formula & space group & case & functional & remark & result \\
\hline
non-crystalline In–Ga–Zn oxide with [In]:[Ga]:[Zn] = 1:3:2 & - & O atom (neighbours Zn at 1.95 Å (which has 4 O), Zn at 2.04 Å (4 O), In at 2.10 Å (5 O), In at 2.14 Å (6 O)), pristine, quenched model 2, 1 eV broadening, energies calibrated against the measured ZnO peak & r²SCAN with half a core hole & not checked against measurements; a learned potential made the glass & absolute height of the 1st of 3 peaks in the oxygen K-edge absorption spectrum 0.95 Mb; peak absorption cross section at the oxygen K edge (2nd peak out of 3) 1.02 Mb; O K-edge XANES intensity at the top of peak 3 of 3 (as a cross section) 0.95 Mb \\
N2 adsorbed on Rh(111) & - & - & optB88-vdW//rev-vdW-DF2 & the same calculation in rev-vdW-DF2 missed its lab check on binding energies & harmonic free energy of adsorption at 10 Pa and 200 °C 0.47 eV; harmonic free energy of adsorption at 10 Pa and 300 °C 0.69 eV; harmonic free energy of adsorption at 10 Pa and 400 °C 0.90 eV \\
zinc-blende GeSi & F$\bar{4}$3m & Cu incorporated on the Si sublattice (Cu$_\text{Si}$) & HSE06 & less sure for a partly filled d or f shell; a lower state may be missing; this method missed its lab check & ε(-/0) − E$_{v}$ 0.33 eV; E$_{c}$ − ε(-/0) 0.76 eV \\
a free-standing (110) film of 6 cation layers cut from tetragonal (P42/nmc) HfO2 & - & indexed on a 3.6 × 3.6 × 5.2 Å cell, with 4 H2O taken up on each face per 26 Å² cell & r²SCAN+rVV10 & this method missed its lab check; the bare film was held to its symmetry & ΔE per adsorbed H$_{2}$O with respect to the clean film (negative when adsorption is favored) -1.411 eV \\
tetragonal GeSi$_{3}$ & P$\bar{4}$m2 & Na at an interstitial site (Na$_\text{i}$), ordered phase of the alloy & HSE06 + a hydrogenic model with r²SCAN's band mass & a lower state may be missing; this method missed its lab check & ε(0/+) − E$_{v}$ 0.90 eV; E$_{c}$ − ε(0/+) 0.03 eV \\
bare TiN(100) & - & bis(tert-butylimido)bis(dimethylamido)molybdenum adsorbed on a full inhibitor layer of butanal (bound by butanal → C4H7O* + ½ H2; 5.6 per nm²), less one molecule per cell,, 1.78 nm² cell & transition-state theory on optB88-vdW//r²SCAN+rVV10 & not checked against measurements; with estimated vibrations & Arrhenius parameter E$_{a}$ of molecular desorption at 250 °C 0.97 eV; log10 of the molecular desorption rate constant in s⁻¹ at 150 °C 8.2; log10 of the molecular desorption rate constant in s⁻¹ at 250 °C 10.4; log10 of the molecular desorption rate constant in s⁻¹ at 350 °C 11.9 \\
rutile SnO$_{2}$ & P4$_{2}$/mnm & C incorporated on the O sublattice (C$_\text{O}$), charge +2, C1 symmetry, local vibrational mode: the highest of 3, mainly a stretch of O-C & PBEsol at r²SCAN's lattice & its lab check passed, but had no case like this & harm. freq. 1376 cm^-1 \\
V_O in amorphous In-Ga-Zn-O (In:Ga:Zn = 2:1:1 at. ratio) & - & 171-atom supercell, sample 4 & r²SCAN + transition-state theory & a learned potential made the glass; not checked against measurements; corrected for the glass's own relaxation & diffusion activation energy of the defect (charge state +2, 100–400 °C) 1.11 eV; common logarithm of the pre-exponential diffusion constant D₀ in cm² s⁻¹, charge state +2, 100 to 400 °C -2.0 \\
pseudomorphic copper on the bare (100) face of cubic-phase TaN & - & - & PBEsol & the same calculation in r2SCAN+rVV10 missed its lab check on wetting; depends on the slab's thickness, as the crystal is unstable; a layer relaxed to another structure in this method; a form with a torn or sheared substrate is lower; a soft, vacancy-free slab, unlike the real crystal; the slab's layers can slide, which moves energies by 0.2 eV & energy per atom to add ML 2, referenced to strain-free bulk metal -0.29 eV \\
a-InGaZnO$_{4}$ (cooling rate 3 K/ps) & - & O atom (bonded to 3 In and 1 Ga at 1.84 to 2.31 Å), defect-free, melt-quenched sample 8 & r2SCAN & such values missed their lab check; a learned potential made the glass & ¹⁷O quadrupole coupling constant (C_Q) 2.31 MHz; asymmetry parameter η of the electric field gradient tensor 0.64 \\
reaction RuCp2* → Ru(Cp)* + (Cp)* on Ru(10-11) & - & - & r²SCAN+rVV10//rev-vdW-DF2 & this method puts whole depositions too far uphill & reaction energy relative to isolated adsorbed species, without coadsorbate interactions -3.21 eV \\
amorphous SiO$_{2}$ surface bearing 4.1 OH groups per nm² & - & reaction O-H* + AlCl3 → O-AlCl2* + HCl, surface cell area 1.45 nm², p = 10 Pa & transition-state theory on optB88-vdW//r²SCAN+rVV10 & r2SCAN+rVV10 missed its lab check on sticking probabilities; one patch of a glass that a learned potential made; the adsorbed and transition states count from slightly different forms of the surface; the slab has a lower form & log10 of the net rate per site in s⁻¹ at 150 °C, ignoring competing reactions 4.0; log10 of the net rate per site in s⁻¹ at 250 °C, ignoring competing reactions 4.3; log10 of the net rate per site in s⁻¹ at 350 °C, ignoring competing reactions 4.3; log10 of the net rate per site in s⁻¹ at 450 °C, ignoring competing reactions 4.2 \\